{"compound": "(101)-oriented alpha-cristobalite SiO₂ with a silanol number of 4.9 OH/nm2 (all single silanols)", "system": "reaction O-AlEt2* + H2 → O-AlHEt* + C2H6 (co-reactant's ligand exchange; following O-H* + AlEt3 → O-AlEt2* + C2H6; the grafted Al is bonded to one O and one OH of the surface), lateral cell size 1.63 nm²", "method": "transition-state theory on HSE06-D3(BJ)//r2SCAN+rVV10 with a CCSD(T) cluster correction", "remark": "r2SCAN+rVV10 missed its lab check on barriers", "log10(r/s⁻¹) per free site from the gas at 1 Torr and 100 °C": -19.4, "log10(r/s⁻¹) per free site from the gas at 1 Torr and 200 °C": -14.2, "log10(r/s⁻¹) per free site from the gas at 1 Torr and 300 °C": -10.8, "log10(r/s⁻¹) per free site from the gas at 1 Torr and 400 °C": -8.5}